Computed values

## SrBeCm2O5 (I4/mcm)
DFT-r2SCAN results
volume per atom: 12.6 Å³ per atom

## LuBiTeO6 (P-31c)
DFT-PBE results
volume per atom: 14.5 Å³ per atom

## RbOH·2H2O (P4mm)
r2SCAN+D3 results
volume per atom: 9.6 Å³ per atom

## Ba2ZrGeO6 (Fm-3m)
DFT-HSE06 results
volume per atom: 13.1 Å³ per atom